Calculated properties

Within r²SCAN, KCaSn2O6 in Cmmm is found to have a formation energy from the elements of -1.96 eV/atom.
Within PET-OMat-S (machine-learned potential), CsGdCdSe3 in Cmcm is found to have a formation energy from the elements of -1.39 eV/atom.
Ta₃VMoC₅ in #8 was studied in MS0 (remark: doubtful: it includes the strain energy of another functional's geometry), where its formation energy from the elements equals -0.30 eV/atom.
Within HSE, AgScSiSe₄ in #82 is found to have a formation energy from the elements of -0.87 eV/atom.
Co₃Cu₂In in #12 was studied in TM (remark: doubtful: it includes the strain energy of another functional's geometry), where its formation energy from the elements equals 0.15 eV/atom.
Within MACE-MPA-0 (machine-learned potential), Pb2BiI in R-3m is found to have a formation energy from the elements of -0.27 eV/atom.
TiNbNi₂Zn₂ in #164 was studied in RPA@r2SCAN, where its formation energy from the elements equals -0.27 eV/atom.
RbKHgSb in #187 was studied in GGA-PBEsol, where its formation energy from the elements equals -0.27 eV/atom.
ZnIrBr₆ in #147 was studied in LDA (remark: doubtful: it includes the strain energy of another functional's geometry), where its formation energy from the elements equals -0.78 eV/atom.
Within SCAN+rVV10, TaAlRu in #51 is found to have a formation energy from the elements of -0.36 eV/atom.
Within PET-MAD-S 1.6 (machine-learned potential), TlTaF₆ in #166 is found to have a formation energy from the elements of -3.19 eV/atom.
NpRh₂Ge₂ in #139 was studied in LDA, where its formation energy from the elements equals -0.41 eV/atom.